Relaxed structures from a DFT study of Rh(acac)(cod) adsorbed on Rh(211) precovered with 5.6 Al per nm²

They can include metastable forms and reference structures, such as a clean host or a free molecule. Learned potentials proposed many of the starting structures, and made any amorphous part.

A slab (Al10C13H19O2Rh121), relaxed in rev-vdW-DF2 with the first 60 atoms held:
165
Lattice="13.4753 0 0 -2.6951 13.2031 0 0 0 27.5" pbc="T T F"
Rh 6.738 0 6
Rh -0.27 1.32 6
Rh 6.199 2.641 6
Rh -0.808 3.961 6
Rh 5.66 5.281 6
Rh -1.347 6.601 6
Rh 5.121 7.922 6
Rh -1.887 9.242 6
Rh 4.582 10.562 6
Rh -2.426 11.883 6
Rh 2.156 0.44 6.778
Rh 8.624 1.76 6.778
Rh 1.617 3.081 6.778
Rh 8.085 4.401 6.778
Rh 1.078 5.721 6.778
Rh 7.546 7.042 6.778
Rh 0.539 8.362 6.778
Rh 7.007 9.682 6.778
Rh 0 11.002 6.778
Rh 6.468 12.323 6.778
Rh 11.05 0.88 7.556
Rh 4.043 2.2 7.556
Rh 10.511 3.521 7.556
Rh 3.504 4.841 7.556
Rh 9.972 6.161 7.556
Rh 2.965 7.482 7.556
Rh 9.433 8.802 7.556
Rh 2.426 10.122 7.556
Rh 8.894 11.443 7.556
Rh 1.887 12.763 7.556
Rh 0 0 8.334
Rh 6.468 1.32 8.334
Rh -0.539 2.641 8.334
Rh 5.929 3.961 8.334
Rh -1.078 5.281 8.334
Rh 5.39 6.601 8.334
Rh -1.617 7.922 8.334
Rh 4.851 9.242 8.334
Rh -2.156 10.562 8.334
Rh 4.312 11.883 8.334
Rh 8.894 0.44 9.112
Rh 1.887 1.76 9.112
Rh 8.355 3.081 9.112
Rh 1.347 4.401 9.112
Rh 7.816 5.721 9.112
Rh 0.808 7.042 9.112
Rh 7.277 8.362 9.112
Rh 0.27 9.682 9.112
Rh 6.738 11.002 9.112
Rh -0.269 12.323 9.112
Rh 4.312 0.88 9.89
Rh 10.78 2.2 9.89
Rh 3.773 3.521 9.89
Rh 10.241 4.841 9.89
Rh 3.234 6.161 9.89
Rh 9.702 7.482 9.89
Rh 2.695 8.802 9.89
Rh 9.163 10.122 9.89
Rh 2.156 11.443 9.89
Rh 8.624 12.763 9.89
Rh 13.19 1.328 10.606
Rh 6.189 2.635 10.592
Rh 12.654 3.97 10.61
Rh 5.652 5.278 10.589
Rh 12.118 6.602 10.611
Rh 5.109 7.921 10.596
Rh 11.581 9.229 10.616
Rh 4.573 10.562 10.592
Rh 11.037 11.879 10.597
Rh 4.033 13.198 10.595
Rh 1.588 3.066 11.438
Rh -0.029 10.993 11.444
Rh 2.126 0.425 11.456
Rh 8.599 1.755 11.456
Rh 8.059 4.394 11.453
Rh 1.048 5.727 11.466
Rh 7.521 7.038 11.45
Rh 0.516 8.339 11.478
Rh 6.986 9.682 11.455
Rh 6.445 12.321 11.456
Rh 11.039 0.879 12.204
Rh 4.024 2.184 12.189
Rh 10.504 3.514 12.189
Rh 3.496 4.834 12.176
Rh 9.965 6.164 12.181
Rh 2.935 7.475 12.207
Rh 9.423 8.809 12.204
Rh 2.42 10.117 12.185
Rh 8.88 11.444 12.212
Rh 1.87 12.752 12.195
Rh 13.465 0.006 12.948
Rh 6.457 1.309 12.934
Rh 5.915 3.947 12.918
Rh 5.374 6.594 12.918
Rh 4.835 9.247 12.932
Rh -2.159 10.578 12.931
Rh 4.31 11.88 12.94
Rh 12.931 2.65 12.961
Rh 12.382 5.291 12.984
Rh -1.605 7.887 13.007
Rh 1.337 4.365 13.749
Rh 8.865 0.442 13.841
Rh 1.855 1.74 13.845
Rh 8.298 3.057 13.849
Rh 7.744 5.705 13.847
Rh 7.201 8.365 13.831
Rh 0.274 9.664 13.788
Rh 6.711 10.999 13.834
Rh -0.305 12.293 13.863
Rh 0.774 6.926 14.177
Rh 10.151 4.835 14.441
Rh 4.309 0.863 14.508
Rh 10.785 2.237 14.535
Rh 3.796 3.496 14.485
Rh 3.279 6.144 14.502
Rh 9.577 7.455 14.458
Rh 2.681 8.795 14.521
Rh 2.157 11.434 14.507
Rh 8.617 12.776 14.52
Rh 9.185 10.107 14.596
Al 11.505 9.271 15.002
Al 13.088 1.344 15.094
Al 6.092 2.602 15.084
Al 12.513 4.055 15.145
Al 5.58 5.238 15.075
Al 4.995 7.889 15.05
Al 4.47 10.533 15.084
Al 10.919 11.9 15.088
Al 3.941 13.171 15.081
Al 11.788 6.612 15.237
H 1.706 4.321 16.327
C 0.653 6.245 16.254
O -0.647 5.541 16.358
H 7.215 8.963 16.415
O -1.51 8.169 16.486
C 1.693 5.299 16.833
H 2.712 5.732 16.772
C 0.685 7.519 17.005
Rh 9.792 8.663 16.977
H -0.18 10.529 17.101
C -0.316 8.402 17.183
H 8.12 5.83 17.347
H 8.308 10.851 17.323
C 7.722 8.794 17.374
H 1.649 7.767 17.458
H 6.287 7.231 17.675
H 1.464 5.136 17.905
H 10.394 6.232 17.918
C -0.22 9.721 17.86
C 8.378 9.928 17.916
C 8.228 6.463 18.244
C 7.202 7.609 18.17
C 9.651 6.961 18.268
H 0.697 9.78 18.46
H -1.092 9.915 18.504
C 10.133 8.047 19.032
H 8.03 5.81 19.117
H 6.888 7.936 19.173
H 11.217 8.078 19.192
C 8.738 10.125 19.368
H 9.495 10.925 19.422
H 7.859 10.502 19.927
C 9.301 8.847 20.019
H 8.489 8.224 20.42
H 9.927 9.124 20.88

A slab (Al10C13H19O2Rh121), relaxed in rev-vdW-DF2 with the first 60 atoms held:
165
Lattice="13.4753 0 0 -2.6951 13.2031 0 0 0 27.5" pbc="T T F"
Rh 6.738 0 6
Rh -0.27 1.32 6
Rh 6.199 2.641 6
Rh -0.808 3.961 6
Rh 5.66 5.281 6
Rh -1.347 6.601 6
Rh 5.121 7.922 6
Rh -1.887 9.242 6
Rh 4.582 10.562 6
Rh -2.426 11.883 6
Rh 2.156 0.44 6.778
Rh 8.624 1.76 6.778
Rh 1.617 3.081 6.778
Rh 8.085 4.401 6.778
Rh 1.078 5.721 6.778
Rh 7.546 7.042 6.778
Rh 0.539 8.362 6.778
Rh 7.007 9.682 6.778
Rh 0 11.002 6.778
Rh 6.468 12.323 6.778
Rh 11.05 0.88 7.556
Rh 4.043 2.2 7.556
Rh 10.511 3.521 7.556
Rh 3.504 4.841 7.556
Rh 9.972 6.161 7.556
Rh 2.965 7.482 7.556
Rh 9.433 8.802 7.556
Rh 2.426 10.122 7.556
Rh 8.894 11.443 7.556
Rh 1.887 12.763 7.556
Rh 0 0 8.334
Rh 6.468 1.32 8.334
Rh -0.539 2.641 8.334
Rh 5.929 3.961 8.334
Rh -1.078 5.281 8.334
Rh 5.39 6.601 8.334
Rh -1.617 7.922 8.334
Rh 4.851 9.242 8.334
Rh -2.156 10.562 8.334
Rh 4.312 11.883 8.334
Rh 8.894 0.44 9.112
Rh 1.887 1.76 9.112
Rh 8.355 3.081 9.112
Rh 1.347 4.401 9.112
Rh 7.816 5.721 9.112
Rh 0.808 7.042 9.112
Rh 7.277 8.362 9.112
Rh 0.27 9.682 9.112
Rh 6.738 11.002 9.112
Rh -0.269 12.323 9.112
Rh 4.312 0.88 9.89
Rh 10.78 2.2 9.89
Rh 3.773 3.521 9.89
Rh 10.241 4.841 9.89
Rh 3.234 6.161 9.89
Rh 9.702 7.482 9.89
Rh 2.695 8.802 9.89
Rh 9.163 10.122 9.89
Rh 2.156 11.443 9.89
Rh 8.624 12.763 9.89
Rh 6.727 0.012 10.603
Rh 13.197 1.319 10.591
Rh 6.192 2.647 10.618
Rh 12.66 3.96 10.595
Rh 5.657 5.273 10.617
Rh 12.119 6.599 10.593
Rh 5.116 7.909 10.601
Rh 11.577 9.241 10.588
Rh 4.572 10.561 10.585
Rh 11.038 11.882 10.589
Rh 1.062 5.718 11.446
Rh 0.512 8.357 11.445
Rh 6.978 9.675 11.447
Rh -0.031 10.998 11.449
Rh 6.438 12.32 11.447
Rh 2.13 0.435 11.455
Rh 8.595 1.776 11.496
Rh 1.593 3.076 11.455
Rh 8.063 4.397 11.494
Rh 7.525 7.018 11.492
Rh 11.029 0.878 12.189
Rh 4.037 2.197 12.192
Rh 10.494 3.519 12.198
Rh 3.499 4.842 12.193
Rh 9.956 6.158 12.198
Rh 2.957 7.486 12.184
Rh 9.411 8.796 12.189
Rh 2.411 10.12 12.183
Rh 8.871 11.437 12.184
Rh 1.877 12.755 12.185
Rh 12.92 2.634 12.922
Rh 12.38 5.28 12.917
Rh 11.842 7.924 12.92
Rh 4.843 9.251 12.926
Rh 11.299 10.557 12.922
Rh 4.307 11.871 12.925
Rh 10.76 13.193 12.923
Rh 6.473 1.325 12.974
Rh 5.936 3.961 13.006
Rh 5.398 6.6 12.973
Rh 8.863 0.416 13.831
Rh 1.816 1.733 13.845
Rh 1.281 4.397 13.838
Rh 0.754 7.043 13.824
Rh 7.24 8.371 13.827
Rh 0.22 9.671 13.819
Rh 6.702 10.993 13.845
Rh -0.333 12.294 13.84
Rh 7.788 5.755 14.036
Rh 8.332 3.038 14.072
Rh 4.233 0.836 14.481
Rh 10.831 2.179 14.506
Rh 3.666 3.495 14.482
Rh 3.148 6.169 14.484
Rh 9.751 7.521 14.51
Rh 2.663 8.809 14.497
Rh 9.165 10.133 14.497
Rh 2.126 11.422 14.496
Rh 8.627 12.75 14.496
Rh 10.336 4.857 14.563
Al 4.944 7.929 15.035
Al 3.88 13.125 15.034
Al 13.119 1.28 15.085
Al 5.885 2.542 15.079
Al 12.616 3.933 15.074
Al 5.331 5.244 15.069
Al 12.079 6.603 15.068
Al 11.513 9.247 15.079
Al 4.465 10.538 15.077
Al 10.939 11.86 15.085
C 8.515 4.471 16.097
C 8.161 3.064 16.221
C 7.664 5.655 16.182
H 9.558 4.675 16.456
O 6.832 2.72 16.619
O 6.302 5.483 16.581
H 9.275 7.035 16.725
H 8.912 1.13 16.838
H 10.172 2.397 16.759
H 7.625 7.727 16.808
C 9.113 2.195 17.015
H 2.621 2.559 16.964
C 8.218 6.819 16.98
H 4.635 1.454 17.51
H 3.658 5.774 17.462
Rh 5.558 3.936 17.779
H 1.747 4.504 17.88
C 2.875 2.665 18.035
H 8.977 2.408 18.094
H 8.18 6.566 18.058
C 4.322 2.263 18.186
C 3.789 5.026 18.256
C 2.591 4.116 18.473
H 2.219 1.953 18.575
H 5.368 6.21 19.077
C 4.799 5.28 19.21
C 5.135 2.524 19.308
H 6.046 1.92 19.408
H 2.28 4.158 19.529
C 4.619 3.164 20.587
C 4.878 4.681 20.596
H 3.545 2.952 20.699
H 5.89 4.873 20.985
H 4.181 5.198 21.283
H 5.114 2.701 21.454

A slab (Al10C13H19O2Rh121), relaxed in rev-vdW-DF2 with the first 60 atoms held:
165
Lattice="13.4753 0 0 -2.6951 13.2031 0 0 0 27.5" pbc="T T F"
Rh 6.738 0 6
Rh -0.27 1.32 6
Rh 6.199 2.641 6
Rh -0.808 3.961 6
Rh 5.66 5.281 6
Rh -1.347 6.601 6
Rh 5.121 7.922 6
Rh -1.887 9.242 6
Rh 4.582 10.562 6
Rh -2.426 11.883 6
Rh 2.156 0.44 6.778
Rh 8.624 1.76 6.778
Rh 1.617 3.081 6.778
Rh 8.085 4.401 6.778
Rh 1.078 5.721 6.778
Rh 7.546 7.042 6.778
Rh 0.539 8.362 6.778
Rh 7.007 9.682 6.778
Rh 0 11.002 6.778
Rh 6.468 12.323 6.778
Rh 11.05 0.88 7.556
Rh 4.043 2.2 7.556
Rh 10.511 3.521 7.556
Rh 3.504 4.841 7.556
Rh 9.972 6.161 7.556
Rh 2.965 7.482 7.556
Rh 9.433 8.802 7.556
Rh 2.426 10.122 7.556
Rh 8.894 11.443 7.556
Rh 1.887 12.763 7.556
Rh 0 0 8.334
Rh 6.468 1.32 8.334
Rh -0.539 2.641 8.334
Rh 5.929 3.961 8.334
Rh -1.078 5.281 8.334
Rh 5.39 6.601 8.334
Rh -1.617 7.922 8.334
Rh 4.851 9.242 8.334
Rh -2.156 10.562 8.334
Rh 4.312 11.883 8.334
Rh 8.894 0.44 9.112
Rh 1.887 1.76 9.112
Rh 8.355 3.081 9.112
Rh 1.347 4.401 9.112
Rh 7.816 5.721 9.112
Rh 0.808 7.042 9.112
Rh 7.277 8.362 9.112
Rh 0.27 9.682 9.112
Rh 6.738 11.002 9.112
Rh -0.269 12.323 9.112
Rh 4.312 0.88 9.89
Rh 10.78 2.2 9.89
Rh 3.773 3.521 9.89
Rh 10.241 4.841 9.89
Rh 3.234 6.161 9.89
Rh 9.702 7.482 9.89
Rh 2.695 8.802 9.89
Rh 9.163 10.122 9.89
Rh 2.156 11.443 9.89
Rh 8.624 12.763 9.89
Rh 13.193 1.334 10.602
Rh 6.186 2.636 10.589
Rh 12.66 3.968 10.611
Rh 5.649 5.278 10.595
Rh 12.123 6.599 10.603
Rh 5.107 7.919 10.595
Rh 11.584 9.233 10.604
Rh 4.566 10.56 10.596
Rh 11.041 11.875 10.597
Rh 4.029 13.2 10.592
Rh 2.127 0.439 11.441
Rh 7.529 7.04 11.438
Rh 6.984 9.678 11.444
Rh 8.597 1.757 11.455
Rh 1.591 3.09 11.475
Rh 8.059 4.396 11.45
Rh 1.057 5.71 11.48
Rh 0.513 8.363 11.453
Rh -0.026 11.005 11.451
Rh 6.441 12.318 11.456
Rh 11.039 0.882 12.193
Rh 4.025 2.202 12.194
Rh 10.508 3.523 12.196
Rh 3.472 4.84 12.221
Rh 9.966 6.162 12.173
Rh 2.946 7.46 12.218
Rh 9.431 8.804 12.186
Rh 2.408 10.099 12.236
Rh 8.884 11.441 12.191
Rh 1.869 12.753 12.193
Rh 13.471 0.003 12.915
Rh 6.454 1.314 12.926
Rh 5.914 3.952 12.92
Rh 5.372 6.595 12.911
Rh 4.835 9.235 12.922
Rh 4.298 11.876 12.929
Rh -0.53 2.67 12.973
Rh 12.391 5.3 12.984
Rh 11.843 7.911 12.962
Rh -2.151 10.55 12.955
Rh 8.838 0.426 13.836
Rh 1.86 1.747 13.823
Rh 8.305 3.074 13.845
Rh 7.752 5.712 13.832
Rh 0.761 7.087 13.793
Rh 7.266 8.352 13.818
Rh 0.262 9.684 13.848
Rh 6.692 10.986 13.834
Rh -0.306 12.315 13.829
Rh 1.306 4.388 14.072
Rh 4.313 0.872 14.502
Rh 10.717 2.19 14.515
Rh 3.802 3.49 14.509
Rh 10.171 4.869 14.461
Rh 9.67 7.442 14.465
Rh 9.132 10.103 14.507
Rh 2.162 11.461 14.517
Rh 8.58 12.752 14.502
Rh 2.726 8.79 14.604
Rh 3.292 6.155 14.691
Al 13.029 1.268 15.015
Al 5.131 7.922 15.019
Al 10.869 11.872 15.01
Al 6.106 2.603 15.084
Al 12.356 3.92 15.1
Al 5.601 5.242 15.051
Al 11.371 9.168 15.102
Al 4.487 10.548 15.071
Al 3.939 13.181 15.083
Al -1.307 6.533 15.236
C 0.995 4.662 16.173
O -0.389 5.123 16.328
Rh -0.135 8.531 16.31
C 2.186 5.513 16.47
O 2.013 8.036 16.467
C 2.631 6.867 16.702
H -1.115 11.16 16.662
H 2.028 2.87 16.906
H 1.154 10.803 16.95
H 0.259 2.735 16.961
H 2.904 4.852 16.97
C 1.104 3.435 17.093
C -0.884 10.363 17.39
H 11.517 6.673 17.553
C 0.491 10.219 17.608
H 4.261 7.943 17.662
H 10.107 8.601 17.664
C 3.675 7.021 17.803
H 4.361 6.165 17.862
C -1.495 7.618 17.873
H 1.071 3.771 18.146
H 0.346 6.596 18.136
H 10.667 10.771 18.24
C -0.166 7.545 18.312
C 10.969 8.634 18.353
C -1.97 10.078 18.415
H 2.173 9.423 18.606
H 3.149 7.111 18.77
C 1.132 9.675 18.853
H 10.579 8.322 19.341
C 0.413 8.427 19.403
H -1.585 10.31 19.42
H 1.176 10.466 19.627
H 1.126 7.834 19.996
H -0.387 8.722 20.099

A slab (Al10C13H19O2Rh121), relaxed in rev-vdW-DF2 with the first 60 atoms held:
165
Lattice="13.4753 0 0 -2.6951 13.2031 0 0 0 27.5" pbc="T T F"
Rh 6.738 0 6
Rh -0.27 1.32 6
Rh 6.199 2.641 6
Rh -0.808 3.961 6
Rh 5.66 5.281 6
Rh -1.347 6.601 6
Rh 5.121 7.922 6
Rh -1.887 9.242 6
Rh 4.582 10.562 6
Rh -2.426 11.883 6
Rh 2.156 0.44 6.778
Rh 8.624 1.76 6.778
Rh 1.617 3.081 6.778
Rh 8.085 4.401 6.778
Rh 1.078 5.721 6.778
Rh 7.546 7.042 6.778
Rh 0.539 8.362 6.778
Rh 7.007 9.682 6.778
Rh 0 11.002 6.778
Rh 6.468 12.323 6.778
Rh 11.05 0.88 7.556
Rh 4.043 2.2 7.556
Rh 10.511 3.521 7.556
Rh 3.504 4.841 7.556
Rh 9.972 6.161 7.556
Rh 2.965 7.482 7.556
Rh 9.433 8.802 7.556
Rh 2.426 10.122 7.556
Rh 8.894 11.443 7.556
Rh 1.887 12.763 7.556
Rh 0 0 8.334
Rh 6.468 1.32 8.334
Rh -0.539 2.641 8.334
Rh 5.929 3.961 8.334
Rh -1.078 5.281 8.334
Rh 5.39 6.601 8.334
Rh -1.617 7.922 8.334
Rh 4.851 9.242 8.334
Rh -2.156 10.562 8.334
Rh 4.312 11.883 8.334
Rh 8.894 0.44 9.112
Rh 1.887 1.76 9.112
Rh 8.355 3.081 9.112
Rh 1.347 4.401 9.112
Rh 7.816 5.721 9.112
Rh 0.808 7.042 9.112
Rh 7.277 8.362 9.112
Rh 0.27 9.682 9.112
Rh 6.738 11.002 9.112
Rh -0.269 12.323 9.112
Rh 4.312 0.88 9.89
Rh 10.78 2.2 9.89
Rh 3.773 3.521 9.89
Rh 10.241 4.841 9.89
Rh 3.234 6.161 9.89
Rh 9.702 7.482 9.89
Rh 2.695 8.802 9.89
Rh 9.163 10.122 9.89
Rh 2.156 11.443 9.89
Rh 8.624 12.763 9.89
Rh 6.726 0.004 10.601
Rh 13.193 1.318 10.598
Rh 6.184 2.639 10.603
Rh 12.65 3.956 10.6
Rh 5.648 5.279 10.609
Rh 12.111 6.599 10.597
Rh 5.108 7.913 10.608
Rh 11.574 9.241 10.593
Rh 4.571 10.55 10.599
Rh 11.036 11.883 10.594
Rh 8.603 1.754 11.449
Rh 8.058 4.403 11.428
Rh 1.056 5.713 11.447
Rh 7.519 7.039 11.429
Rh 6.976 9.689 11.436
Rh 2.126 0.432 11.459
Rh 1.586 3.073 11.456
Rh 0.513 8.353 11.453
Rh -0.025 10.996 11.456
Rh 6.443 12.326 11.454
Rh 11.014 0.892 12.234
Rh 4.031 2.192 12.185
Rh 10.494 3.518 12.215
Rh 3.506 4.839 12.185
Rh 9.95 6.15 12.23
Rh 2.964 7.48 12.188
Rh 9.431 8.806 12.183
Rh 2.42 10.114 12.193
Rh 8.87 11.453 12.201
Rh 1.879 12.758 12.197
Rh 12.898 2.627 12.937
Rh 12.379 5.282 12.921
Rh 11.85 7.924 12.928
Rh 11.312 10.564 12.928
Rh 4.317 11.861 12.919
Rh 10.758 13.202 12.933
Rh 6.471 1.34 12.967
Rh 5.925 3.957 12.975
Rh 5.398 6.598 12.999
Rh 4.864 9.219 12.979
Rh 8.348 3.103 13.724
Rh 7.288 8.367 13.73
Rh 1.317 4.387 13.837
Rh 7.799 5.712 13.791
Rh 0.768 7.028 13.837
Rh 0.232 9.662 13.838
Rh -0.314 12.309 13.845
Rh 8.853 0.443 13.857
Rh 1.828 1.738 13.855
Rh 6.7 10.992 13.852
Rh 4.279 0.881 14.506
Rh 3.719 3.491 14.473
Rh 3.19 6.147 14.471
Rh 9.716 7.521 14.512
Rh 2.694 8.768 14.511
Rh 9.166 10.136 14.502
Rh 2.117 11.41 14.505
Rh 8.62 12.753 14.525
Rh 10.255 4.872 14.589
Rh 10.753 2.238 14.873
Al 12.633 3.957 15.015
Al 3.85 13.113 14.973
Al 13.08 1.295 15.067
Al 6.045 2.608 15.145
Al 5.429 5.213 15.134
Al 12.05 6.605 15.068
Al 11.492 9.239 15.084
Al 4.435 10.522 15.06
Al 10.945 11.867 15.082
Al 5.026 7.856 15.198
H 8.024 7.224 16.056
Rh 7.344 4.747 16.464
O 7.252 2.444 16.568
O 9.586 4.391 16.554
C 9.611 1.921 16.8
C 10.236 3.244 16.806
C 8.232 1.611 16.88
C 7.397 6.802 16.884
C 6.102 7.604 16.948
H 6.41 8.667 17.086
H 10.219 1.155 17.291
H 3.958 5.643 17.375
H 6.794 0.108 17.528
H 11.959 4.295 17.623
H 5.82 12.78 17.582
C 7.832 0.426 17.722
C 11.322 3.427 17.858
H 5.293 3.709 17.85
H 9.276 6.578 17.895
H 11.953 2.536 17.974
C 5.777 4.689 17.968
C 5.197 7.243 18.133
H 4.293 7.878 18.124
C 4.739 5.78 18.151
C 8.24 6.828 18.172
C 7.07 4.636 18.564
H 8.259 7.856 18.584
H 7.868 0.729 18.786
H 10.826 3.641 18.823
H 7.426 3.643 18.863
H 4.223 5.582 19.11
H 5.714 7.484 19.078
C 7.761 5.81 19.231
H 8.628 5.439 19.799
H 7.089 6.279 19.968
